Computed values

DFT (r2SCAN) run on tantalum nitride (P-6m2, hexagonal), Ga replacing N (Ga_N), chemical potentials bounded by the elemental phases or spontaneous vacancy formation, competing compounds not considered (remark: not checked against measurements; may not be converged with the cell's size) finished: solution energy of Ga under Ta-rich conditions, relative to bulk Ga = 5.96 eV, solution energy of Ga under N-rich conditions, relative to bulk Ga = 8.61 eV
transition-state theory on PBEsol run on isolated W adatom on strained Pt(111) (in-plane εxx = εyy = −3%) (remark: not checked against measurements; the prefactor is assumed, and may be tenfold off) finished: exchange frequency per pathway with a surface atom at 25 °C = 0.00027 s⁻¹, exchange frequency per pathway with a surface atom at 100 °C = 0.66 s⁻¹, exchange frequency per pathway with a surface atom at 250 °C = 5200 s⁻¹, exchange frequency per pathway with a surface atom at 400 °C = 790000 s⁻¹
r2SCAN molecular dynamics run on Si0.5Ge0.5 (100) (2×1) dimer-reconstructed surface, one H per dimer atom, with 19.6 extra O/nm², recoil ejection of H from the surface, H coordinated to 1 O of the surface and sitting 0.63 Å below the top atom, one run after a 5.672 eV kick straight out along the normal, lateral cell area 1.22 nm², 0 K finished: outward normal displacement of H at t = 1.78 fs = 0.53 Å, outward normal displacement of H at t = 4.49 fs = 1.03 Å, outward normal displacement of H at t = 9.72 fs = 1.55 Å, outward normal displacement of H at t = 16.61 fs = 2.04 Å
DD-PBE0 on HSE06 geometries run on quartz-type germanium dioxide, germanium–oxygen divacancy (V_Ge–V_O), charge +1, spin 1/2, about C1 symmetry, nucleus: O with 1 O at 1.45 Å and 1 Ge at 1.81 Å, part of the defect, 2.82 Å from the atom with the most spin finished: isotropic part of the ¹⁷O hyperfine tensor = -6.73 MHz, ¹⁷O anisotropic hfi parameter (A∥ − a)/2 = -2.18 MHz, quadrupolar coupling constant χ of oxygen-17 = -18.5 MHz, Voronoi spin population of the atom = 0.011 electrons
r2SCAN+rVV10//rev-vdW-DF2 run on AlH(CH2CHCH2)* → AlH* + CH2CHCH2* on Al-terminated Ni2Al3(10-11) (remark: this method puts whole depositions too far uphill) finished: ΔEr (each adsorbed species calculated separately) = -0.25 eV
binary-encounter-Bethe (BEB) theory on G0W0 levels//ωB97X-D3(BJ) run on gaseous SiMe3(CF3), name: trimethyl(trifluoromethyl)silane (remark: not checked against measurements) finished: electron impact energy at maximum σ_ion = 86 eV
DD-PBE0 on HSE06 geometries run on monoclinic HfO2 (P21/c), Ca on Hf's site next to interstitial H, charge 0, spin 1/2, about C1 symmetry, nucleus: Ca with 1 H at 2.18 Å and 7 O at 2.21 to 2.48 Å, part of the defect, 2.48 Å from the atom with the most spin (remark: this charge is never the stable one; the sign means little, as η is near 1) finished: eQV_zz/h for ⁴³Ca = -1.55 MHz
HISS run on N_O-F complex near the a-Al2O3/a-InGaZnO4 interface, z = 2.5 Å into amorphous InGaZnO4, with z = 0 at interface 1 (remark: one site in one model; includes a wider rearrangement of the stack; its depth differs with its charge; not checked against measurements) finished: binding energy of F relative to a free F atom (positive if bound), charge state +3 before and after binding = 4.52 eV